We ran DFT (r2SCAN) on WBe12 (I4/mmm, no. 139) (r2SCAN structure) and found that its areal ballistic conductance for transport normal to the (001) plane is 0.397 ×10¹⁵ S/m², its areal ballistic conductance for transport normal to the (100) plane is 0.275 ×10¹⁵ S/m², its areal ballistic conductance for transport normal to the (110) plane is 0.289 ×10¹⁵ S/m², its areal ballistic conductance for transport normal to the (101) plane is 0.370 ×10¹⁵ S/m² and its areal ballistic conductance for transport normal to the (111) plane is 0.354 ×10¹⁵ S/m².
When hydrolytic cleavage of the germanium–silicon bond of the SiGe model compound GeH3-SiH3 by H2O in an aqueous medium (3 further explicit waters, in pure water, direct path with no adduct) is calculated with ωB97M-V/SMD//B3LYP-D4 (remark: this method missed its lab check; ωB97M-V's barriers for Ge and SiGe are far above those from measured etch rates), the gas-phase ΔEel part of the activation Gibbs energy at 25 °C is 250.7 kJ mol⁻¹, the implicit solvation contribution to the free energy barrier at 25 °C is -87.5 kJ mol⁻¹, the ZPE correction to the activation free energy at 25 °C is -3.6 kJ mol⁻¹, the ΔH‡_thermal (25 °C, excl. ZPE) is 1.5 kJ mol⁻¹ and the −TΔS‡ at 25 °C is 34.6 kJ mol⁻¹.
When the gas-phase reaction MoO2Br2 + Si(NH2)4 → MoO2(NHSi(NH2)3)Br + HBr (second reactant: a molecular model of an amino group; surface modeled: silicon nitride) is calculated with ωB97X-D3(BJ), the interatomic distance R(H-Br) of the newly created bond in the second product is 1.42 Å and the Mayer bond order of the new H-Br bond in the second product is 0.99.
When the reaction cyclo[C(CHCH3)CHCHCHCHCH]* → cyclo[C(CHCH2)CHCHCHCHCH]* + H* on Ru(0001) precovered with 2.0 CN per nm² (1.02 nm² cell) is calculated with optB88-vdW//rev-vdW-DF2 (remark: the same calculation in rev-vdW-DF2 missed its lab check on clean surfaces' barriers), the energy barrier for the surface reaction from the adsorbed initial state is 0.79 eV, the ETS − E(separately adsorbed products) is 0.97 eV and the coverage-induced shift of the transition-state energy from its clean-surface value, both relative to the gas phase is -0.23 eV.
When the band of the rock of CH3 bonded to Si (mixed with the bend of OH bonded to two Hf; antisymmetric Si-C stretch of CH3 bonded to Si; the 2nd highest in wavenumber of 3 such; 2 modes per cell) at the reacting site after the step O-H* + SiMe3Cl → O-SiMe3* + HCl on hydroxylated m-HfO2(-111) with 2.3 terminal and 2.3 bridging OH groups per nm² (1.3 nm² cell) is calculated with DFT (PBEsol) (remark: such values missed their lab check in r2SCAN+rVV10; the product may have lower forms), the intensity-weighted band center in the harmonic approximation is 775 1/cm.
When Mo(CO)6 on the hydroxylated (001) facet of anatase-phase TiO2 carrying 4.7 terminal OH groups per nm² (coverage 0.78 per nm², intact) is calculated with RPA@PBEsol//r2SCAN+rVV10 (remark: not checked against measurements; the real surface's reconstruction is left out), the adsorbate binding energy Eb (more negative = stronger binding) is -0.49 eV.
We ran ωB97M-V//ωB97X-D3(BJ) on an intermediate of the gas-phase insertion ZrF4 + SiCl2 → Zr(SiCl2F)F3 (singlet, with both the old and the new bonds) (remark: not checked against measurements) and found that its enthalpy relative to the separated reactants at 298 K is -97.6 kJ mol⁻¹.
When wurtzite-type AlN with yttrium substituted on 25% of the cation sites (stress-free, one quasi-random Al36Y12N48 cell, single domain) is calculated with hybrid DFT (HSE06) (remark: not checked against measurements), the piezoelectric stress constant e33 is 1.94 C m⁻², the piezoelectric stress constant e31 is -0.77 C m⁻², the piezoelectric stress constant e15 is -0.40 C m⁻² and the thin-film piezoelectric stress constant e31,f (clamped) is -1.66 C m⁻².
We ran LAK on TaFeP (Pnma, no. 62) (r2SCAN structure, axes b < a < c) and found that its ρλ along the a axis at constant λ is 50.2 ×10⁻¹⁶ Ω m², its ρ₀λ product along b (constant mean free path approximation) is 29.8 ×10⁻¹⁶ Ω m², its product of bulk resistivity and electron mean free path for current along c, with constant mean free path is 38.3 ×10⁻¹⁶ Ω m² and its resistivity times electron mean free path (same λ for all states, from the directional mean of the conductivity) is 37.7 ×10⁻¹⁶ Ω m².
When (1-ethyl-1,4-cyclohexadiene)(ethylbenzene)ruthenium adsorbed on clean (110) surface of molybdenum (1.12 nm² cell) is calculated with r2SCAN+rVV10 (remark: crowded by its periodic images; the adsorbed molecule has a nearly broken bond), the E_ads of the molecule (negative = bound) is -4.57 eV.
When CaPt5 (P6/mmm) is calculated with r2SCAN + spin-orbit coupling + Boltzmann transport (remark: the same calculation in r2SCAN missed its lab check), the electron mean free path in the a direction at 295 K, as the ρλ product over the electron-phonon resistivity is 5.96 nm, the phonon-limited electron mean free path at 295 K along the c axis, calculated as ρλ divided by the phonon-limited resistivity is 5.80 nm, the a-axis electron mean free path at 295 K (current-weighted average) is 6.67 nm and the c-axis electron mean free path at 295 K (current-weighted average) is 6.22 nm.
When an O atom (bonded to 4 In at 2.13 to 2.39 Å) in amorphous In-Ga-Zn oxide (In:Ga:Zn = 4:2:3) (defect-free, quenched sample 3) is calculated with LAK on r2SCAN geometries (remark: such values missed their lab check; a learned potential made the glass), the ¹⁷O QCC (C_Q) is 2.98 MHz.
We ran DFT (PBEsol) on the point defect He_i in B1 ZrN (in the lowest form on its migration path) (remark: not checked against measurements) and found that its principal value of the isotropic elastic dipole tensor, P (positive = expansive) is 8.1 eV.
We ran binary-encounter-Bethe (BEB) theory on Hartree-Fock orbitals with an ωB97M-V threshold on gaseous BCl2(dmae) (name: dichloro(2-dimethylaminoethoxy)borane) (remark: not checked against measurements) and found that its kiz (Maxwellian, Te = 2 eV) is 3.5e-16 m³/s, its kiz (Maxwellian, Te = 3 eV) is 3.2e-15 m³/s, its kiz (Maxwellian, Te = 5 eV) is 2.3e-14 m³/s and its kiz (Maxwellian, Te = 10 eV) is 1.3e-13 m³/s.
When CH3CH(CH3)NCHCH3* → CH3CH(CH3)NCCH3* + H* on the Al-terminated θ-CuAl2(001) surface is calculated with harmonic transition-state theory on r2SCAN+rVV10//rev-vdW-DF2 (remark: the same calculation in rev-vdW-DF2 missed its lab check on barriers), the log10(kf/s⁻¹) at 200 °C is 2.5, the log10(kf/s⁻¹) at 300 °C is 4.5, the log10(kf/s⁻¹) at 400 °C is 5.9, the base-10 logarithm of the per-site reverse rate constant in s⁻¹ at 300 °C and unit coverages is 11.2 and the log10 of the reaction probability per incident gas molecule at 300 °C is 0.0.
When a surface Si atom (bonded to 3 O, and to S of the adsorbate; 1.3 Å below the adsorbate-free surface's top heavy atom) beside adsorbed atomic S on a-SiO2 (4.1 OH/nm²) (coverage 0.69 per nm²) is calculated with HSE06 ΔSCF on r2SCAN+rVV10 geometries (remark: its lab check passed, but had no case like this; one small patch, and a learned potential made the glass; the surface is metastable, as it has a lower form; a bond of the surface opens), the EB(Si 2p3/2) (adsorbate-free surface E_vac = 0, calibrated to one experimental line) is 108.71 eV and the Si 2p3/2 binding energy shift relative to the substrate peak is -0.21 eV.